DFT results

CsHClF (space group Ima2), -1.5% biaxial strain in the (010) plane / PBEsol (remark: doubtful) / c-axis length 6.589 Å / distance from fluorine to the closest atom in its first coordination shell 1.031 Å / largest F–ligand distance in the first coordination shell 1.031 Å
Y3Hf3CoHg2 (space group Amm2, #38) / PBEsol / lattice parameter a 3.473 Å / b 14.24 Å / c-axis length 8.246 Å / D_calc 10.28 g/cm^3 / nearest-neighbor distance averaged over all atoms 2.813 Å / distance from cobalt to the closest atom in its first coordination shell 2.496 Å
Zn3InAlO6 (space group R3m, #160), +2% uniaxial strain along [0001], other dimensions held / PBEsol (remark: without LO-TO splitting) / highest optical phonon frequency at Γ 640 cm^-1
C54 titanium disilicide, +3% uniaxial strain along [001] / PBEsol / electronic DOS in a window of about ±0.2 eV centered on the Fermi energy 0.397 states/eV per atom
ScAl3O6 (space group Cm), +1% biaxial strain in the (100) plane, other dimensions held / PBE (remark: doubtful) / electron effective mass m* 1.64 m0
ordered Mg0.5Zn0.5O (space group P3m1, #156), -1% biaxial strain in the (10-10) plane / r2SCAN+D4 / harmonic mean of the directional hole effective masses 1.309 m0
Li2GaScO4 (space group C2/m) / PET-OMat-S (machine-learned potential) / mean atomic volume 9.8 A^3/atom
TaMoSe4 (space group P-6m2, #187), +1.6% uniaxial strain along [11-20] / r2SCAN+rVV10 / calculated electronic band gap 0.00 eV
ordered Hf0.5Ti0.5O2 (space group C2/m, #12), +3% biaxial strain in the (001) plane / SevenNet-l3i5 (machine-learned potential) / E_strained − E_unstrained 23.29 meV atom⁻¹ / direction-averaged in-plane stress σ_ip (positive for tension) 8.805 GPa
GaSb (space group P4/nmm), on the lattice of AlSb / rev-vdW-DF2 / nearest-neighbor distance averaged over all atoms 3.044 Å / average distance from the Ga site to its 12 nearest neighbors 3.083 Å
Cd2AsI, sheet, on the lattice of Cd2AsBr / PET-OMat-S (machine-learned potential) (remark: without LO-TO splitting) / highest optical phonon frequency at Γ 203 cm^-1
Pb3SnTe4 (space group P4/mmm, #123) / AM05 / electron effective mass m* 0.12 m0